Computed values

Q: What does PET-OMAD-S (machine-learned potential) give for Au1 Cu1 Pd4 (C2/m)?
A: The lowest optical phonon at the zone centre (negative if imaginary) is 103.8 cm⁻¹.

Task: estimate the MACE-MPA-0 (machine-learned potential) result for Fe5 Pt2 Rh1 (P3m1).
Answer: lowest optical phonon at the zone centre (negative if imaginary) 26.71 cm⁻¹

Task: estimate the PET-OMat-S (machine-learned potential) result for Ag7 Cu1 (R-3m).
Answer: lowest optical phonon at the zone centre (negative if imaginary) 23.29 cm⁻¹

Task: estimate the LDA result for In1 Ni4 Sb1 Sn2 (I4/mmm).
Answer: lowest optical phonon at the zone centre (negative if imaginary) -127.8 cm⁻¹

Task: estimate the SevenNet-0 (machine-learned potential) result for Sc3VCo4 (P4/mmm).
Answer: lowest optical phonon at the zone centre (negative if imaginary) 57.25 cm⁻¹

Q: What does GGA-PBEsol give for Al6 Ir5 (Immm)?
A: The lowest optical phonon at the zone centre (negative if imaginary) is 102.2 cm⁻¹.

Task: estimate the GGA-PBEsol result for Cu7 Tl1 (Fm-3m).
Answer: lowest optical phonon at the zone centre (negative if imaginary) 65.42 cm⁻¹

Q: What does rVV10 give for C10H5FN2 (P-1)?
A: The lowest optical phonon at the zone centre (negative if imaginary) is 46.78 cm⁻¹.